Computed values

KGaGeSeS3 [P1]
functional: r²SCAN
formation energy from the elements: -0.83 eV/atom